Calculated properties

## Si₃NbC₄ [Cmmm]
r2SCAN meta-GGA results
volumetric mass density: 5.074 g cm⁻³
mean nearest-neighbour distance: 2.042 angstrom
lattice parameter a: 5.973 angstrom
lattice constant b: 8.351 angstrom
unit-cell edge length c: 2.955 angstrom
average Si-site bond length (6 nearest neighbors): 2.068 angstrom

## bcc wolfram
DFT (PBEsol) results
volumetric mass density: 19.47 g cm⁻³
mean nearest-neighbour distance: 2.731 angstrom
lattice parameter a: 3.154 angstrom
average W-site bond length (8 nearest neighbors): 2.731 angstrom
experiment: density 19.25 g/cm³ (bcc, 293 K, X-ray diffraction), a = 3.17 Å (bcc)

## MgHg₂N₂ [P3̄m1]
DFT (PBE) results
volumetric mass density: 10.26 g cm⁻³
mean nearest-neighbour distance: 2.323 angstrom
lattice parameter a: 3.434 angstrom
unit-cell edge length c: 7.191 angstrom
average Hg-site bond length (3 nearest neighbors): 2.384 angstrom

## PbVH₈ [Amm2]
DFT (PBEsol) results
remark: not the ground state
volumetric mass density: 5.300 g cm⁻³
mean nearest-neighbour distance: 1.084 angstrom
lattice parameter a: 4.547 angstrom
lattice constant b: 3.631 angstrom
unit-cell edge length c: 10.10 angstrom
mean radius of the first coordination shell around the vanadium site: 2.046 angstrom

## spinel cadmium aluminum oxide
r2SCAN meta-GGA results
volumetric mass density: 5.190 g cm⁻³
mean nearest-neighbour distance: 1.965 angstrom
lattice parameter a: 8.385 angstrom
average Al-site bond length (6 nearest neighbors): 1.940 angstrom

## ScGa₂Al₃N₆ [Cm]
DFT (PBEsol) results
volumetric mass density: 4.257 g cm⁻³
mean nearest-neighbour distance: 1.919 angstrom
lattice parameter a: 11.66 angstrom
lattice constant b: 3.195 angstrom
unit-cell edge length c: 7.541 angstrom
interaxial angle β in the conventional cell: 104.0 °

## TaVCo₂ [P4/mmm]
DFT (PBEsol) results
volumetric mass density: 11.59 g cm⁻³
mean nearest-neighbour distance: 2.473 angstrom
lattice parameter a: 2.788 angstrom
unit-cell edge length c: 6.448 angstrom
average Co-site bond length (13 nearest neighbors): 2.638 angstrom

## Y2AuAgSb4 [P-4m2]
DFT (PBEsol) results
volumetric mass density: 8.624 g cm⁻³
mean nearest-neighbour distance: 2.967 angstrom
lattice parameter a: 4.302 angstrom
unit-cell edge length c: 10.09 angstrom
average Y-site bond length (12 nearest neighbors): 3.253 angstrom

## La₂CF [R3̄m]
DFT (PBEsol) results
volumetric mass density: 6.787 g cm⁻³
mean nearest-neighbour distance: 2.632 angstrom
lattice parameter a: 3.762 angstrom
unit-cell edge length c: 18.49 angstrom
average F-site bond length (6 nearest neighbors): 2.731 angstrom

## titanium disilicide (TiSi₂) [Immm]
DFT (PBEsol) results
volumetric mass density: 4.170 g cm⁻³
mean nearest-neighbour distance: 2.625 angstrom
lattice parameter a: 2.931 angstrom
lattice constant b: 3.391 angstrom
unit-cell edge length c: 8.339 angstrom
d_min(Ti–any atom): 2.649 angstrom
experiment: TiSi2 (Fddd): density 4.13 g/cm³ (pycnometry)

## MnFe2Pt9 [P4/mmm]
DFT (PBE) results
volumetric mass density: 17.70 g cm⁻³
mean nearest-neighbour distance: 2.756 angstrom
lattice parameter a: 3.916 angstrom
unit-cell edge length c: 11.76 angstrom
average Pt-site bond length (12 nearest neighbors): 2.770 angstrom

## Sc₂InC MAX phase
DFT (PBEsol) results
volumetric mass density: 5.002 g cm⁻³
mean nearest-neighbour distance: 2.501 angstrom
lattice parameter a: 3.310 angstrom
unit-cell edge length c: 15.17 angstrom
average Sc-site bond length (3 nearest neighbors): 2.267 angstrom

## hafnium disilicide (HfSi₂) [P6/mmm]
DFT (PBEsol) results
volumetric mass density: 8.113 g cm⁻³
mean nearest-neighbour distance: 2.514 angstrom
lattice parameter a: 4.033 angstrom
unit-cell edge length c: 3.409 angstrom
d_min(Hf–any atom): 2.886 angstrom
experiment: HfSi2 (Cmcm): density 8.02 g/cm³

## antiperovskite La₃AlC, -1.5% biaxial strain in the (001) plane
DFT (PBE) results
volumetric mass density: 5.491 g cm⁻³
mean nearest-neighbour distance: 2.787 angstrom
shortest C–X distance (X in the first shell): 2.562 angstrom
longest center-to-vertex distance in the C coordination polyhedron: 2.624 angstrom
ε_zz (z normal to the (001) plane): 0.872 %

## BePtO₃ [Cmcm], at 4 GPa
DFT (PBE) results
volumetric mass density: 7.143 g cm⁻³
mean nearest-neighbour distance: 1.742 angstrom
average Be-site bond length (2 nearest neighbors): 1.666 angstrom

## BaTi₂HfO₆ [R32]
DFT (PBE) results
volumetric mass density: 6.740 g cm⁻³
mean nearest-neighbour distance: 2.038 angstrom
lattice parameter a: 5.638 angstrom
unit-cell edge length c: 13.62 angstrom
average Ba-site bond length (3 nearest neighbors): 2.543 angstrom